First-principles data

Q: What does transition-state theory on r2SCAN+rVV10 (no better than guessing on published processes) give for the initial uptake of bis(cyclopentadienyl)dihydridomolybdenum after the inhibitor bis(dimethylamino)dimethylsilane (100 Pa; a full layer wherever it stays) on bare Mo(110) versus amorphous SiO2 with 4.1 OH per nm² (precursor at 10 Pa) (remark: this method missed its lab check on sticking probabilities; first steps on ideal surfaces, not a film's selectivity; one patch of a glass that a learned potential made; the slab has a lower form; this approach missed its lab check on selectivity; uptake on Mo(110) is rough; uptake on SiO2 is rough)?
A: The base-10 logarithm of the uptake rate on Mo(110) relative to SiO$_{2}$ at 150 °C is 18.9, the base-10 logarithm of the uptake rate on Mo(110) relative to SiO$_{2}$ at 250 °C is 15.2 and the base-10 logarithm of the uptake rate on Mo(110) relative to SiO$_{2}$ at 350 °C is 12.7.